{"compound": "monoclinic copper(II) sulfate", "space_group": "P21/m, No. 11", "system": "isolated sheet, 1 layer thick", "method": "r2SCAN+D4", "remark": "not the ground state; doubtful", "electron band mass [m0]": 4.27}
{"compound": "monoclinic Cu2Ag2TiTe4", "space_group": "C2, No. 5", "method": "optB88-vdW", "Cu4TiTe4–Ag4TiTe4 mixing energy (I-42m endmembers as reference) [meV/atom]": -0.258}
{"compound": "tetragonal Rb2NiCl5 (100) surface", "space_group": "I4mm, No. 107", "system": "film 7.0 angstroms in thickness", "method": "GGA-PBEsol", "CBM depth below vacuum [eV]": 5.55}
{"compound": "IrBiO4", "system": "(001) film, about 7 Å thick (on the ordered crystal's own axes), with P for the outermost Bi", "method": "HSE", "theoretical direct band gap [eV]": 0.847}
{"compound": "Cu3Au-type VPt3", "system": "Mg_{Pt} defect, Mg doping level: 8.33%", "method": "HSE", "density of states within about 0.4 eV of the Fermi energy [states/eV per atom]": 0.332, "near-EF spin polarization [%]": 36.11, "net spin magnetic moment per cell [μB]": 7.152, "largest local magnetic moment (spin contribution) [μB]": 1.877}
{"compound": "orthorhombic NaLi7O8", "space_group": "Imm2, No. 44", "method": "HSE", "volume per atom [Å³/atom]": 10.3}
{"compound": "tetragonal Mn3B2 (101) surface", "space_group": "P4/mbm, No. 127", "system": "film 7.7 angstroms in thickness", "method": "AM05", "remark": "doubtful: it includes the strain energy of another functional's geometry", "γ_surf [J/m^2]": 3.69}
{"compound": "Ba6SSe5", "space_group": "C2/m", "system": "Cl substituting for Se (site 2 of 3), 1 in 20", "method": "GGA-PBEsol", "ΔE_sub [eV]": -0.32}
{"compound": "HfTiNbSn", "system": "slab cut parallel to the (110) plane, approximately 12 Å thick, with Pb on the outermost Sn sites", "method": "GGA-PBEsol", "⟨dNN⟩ [Å]": 2.801, "vertical distance between the top and bottom atoms [Å]": 10.81, "distance from a substituted site to the nearest host atom in the film [Å]": 2.987}
{"compound": "tetragonal Co3CuAl4 (110) surface", "space_group": "P4/mmm, No. 123", "system": "film 10.0 angstroms in thickness", "method": "HSE", "theoretical energy band gap [eV]": 0.00}
{"compound": "FePd5", "space_group": "Cmmm", "system": "(010) surface, 22.9 Å film", "method": "r²SCAN", "density of states within about 0.2 eV of the Fermi energy [states/eV per atom]": 0.714, "near-EF spin polarization [%]": -50.84, "largest local magnetic moment (spin contribution) [μB]": 3.527}
{"compound": "tetragonal La2Ni3AuAs4", "space_group": "P-4m2, No. 115", "system": "H_{i}× defect, relative to the pure elements, supercell of 30 atoms", "method": "HSE", "remark": "doubtful: it includes the strain energy of another functional's geometry", "formation energy [eV]": 0.47}
{"compound": "hexagonal Hf3Ti2In3 (11-20) surface", "space_group": "P63/mcm, No. 193", "system": "film 8.2 angstroms in thickness", "method": "r2SCAN+SOC", "remark": "doubtful: it includes the strain energy of another functional's geometry", "γ_surf [J/m^2]": 1.83}
{"compound": "tetragonal Ca2Pd3AuGa4", "space_group": "P-4m2, No. 115", "method": "HSE", "density of states within about 0.4 eV of the Fermi energy [states/eV per atom]": 0.434}
{"compound": "trigonal Ge3Bi12Si2Te19", "space_group": "P31m, No. 157", "system": "dopant pair: middle", "method": "MS0", "remark": "doubtful: it includes the strain energy of another functional's geometry", "defect–defect interaction energy (negative if attractive) [eV]": -0.562}
{"compound": "orthorhombic Cs2Li2ZrSe4", "space_group": "C222, No. 21", "system": "S_{Se} defect, substituted fraction x = 1/16", "method": "vdW-DF2", "remark": "doubtful: it includes the strain energy of another functional's geometry", "ΔE_sub [eV]": -0.48}
{"compound": "rhombohedral Ti2V2W3", "space_group": "R-3m, No. 166", "system": "neutral vanadium on the tungsten site (8-fold site), relative to the pure elements, supercell of 28 atoms", "method": "PET-OMat-S (machine-learned potential)", "formation energy [eV]": 0.25}
{"compound": "Sr2IrNi", "space_group": "R3m", "system": "neutral Sr vacancy (site 2 of 2), 28-atom cell", "method": "r²SCAN", "remark": "doubtful", "density of states within about 0.4 eV of the Fermi energy [states/eV per atom]": 0.903, "net spin magnetic moment per cell [μB]": 3.623}
{"compound": "SrMgAl4", "space_group": "P6/mmm", "system": "(10-10) surface, 16.1 Å film", "method": "r²SCAN", "γ_surf [J/m^2]": 1.08}
{"compound": "Cs3TaS2Se2", "space_group": "Fmm2", "method": "MS0", "electron band mass [m0]": 1.02}
{"compound": "monoclinic ZrS2Br2", "space_group": "C2/m, No. 12", "method": "LDA", "theoretical energy band gap [eV]": 1.32}
{"compound": "Pb2Zr3O8", "space_group": "C2/m", "method": "r²SCAN", "electron band mass [m0]": 1.42}
{"compound": "cubic PtSbAs (001) surface", "space_group": "P213, No. 198", "system": "film 6.2 angstroms in thickness", "method": "r²SCAN", "CBM depth below vacuum [eV]": 4.61}
{"compound": "monoclinic TiAl6 (100) surface", "space_group": "C2/m, No. 12", "system": "film 14.2 angstroms in thickness", "method": "HSEsol", "workfunction [eV]": 3.89}
{"compound": "hexagonal Co2Al5", "space_group": "P63/mmc, No. 194", "system": "Co_{Al}× defect (next to 8 Al and 4 Co), 28-atom supercell", "method": "r²SCAN", "average outward relaxation of the first-neighbor shell around the defect [Å]": -0.043, "largest displacement of a host atom [Å]": 0.125}
{"compound": "monoclinic Hf2Ti2CrN4", "space_group": "Cm, No. 8", "method": "GGA-PBEsol", "ΔEf [eV per atom]": -1.53}
{"compound": "hexagonal TiCo6Si6", "space_group": "P6/mmm, No. 191", "method": "GGA-PBEsol", "ΔEf [eV per atom]": -0.66}
{"compound": "tetragonal Mg2Au3Bi", "space_group": "P4/mmm, No. 123", "method": "HSE", "theoretical energy band gap [eV]": 0.00}
{"compound": "tetragonal V4MnAl", "space_group": "P4/mmm, No. 123", "system": "Nb_{V} defect (next to 4 Al, 1 Mn and 9 V), substituted fraction x = 1/16", "method": "HSE03", "density of states within about 0.4 eV of the Fermi energy [states/eV per atom]": 0.829}
{"compound": "tetragonal La2Cu3ZnAl4", "space_group": "P-4m2, No. 115", "system": "V_{La}× defect, relative to the pure elements, supercell of 30 atoms", "method": "HSE", "remark": "doubtful: it includes the strain energy of another functional's geometry", "formation energy [eV]": 4.41}
{"compound": "tetragonal BaPdSnSi2", "space_group": "I4mm, No. 107", "system": "Ni_{Pd} defect, substituted fraction x = 1/5", "method": "r²SCAN", "lattice parameter a [Å]": 4.593, "cell length c [Å]": 10.54, "⟨dNN⟩ (dopant site, 5-fold coordination) [Å]": 2.398, "relative change in mean atomic volume [%]": -1.424}
{"compound": "hexagonal Ba2Pt3Zn6 (10-10) surface", "space_group": "P-62m, No. 189", "system": "film 20.3 angstroms in thickness", "method": "r²SCAN", "γ_surf [J/m^2]": 0.72}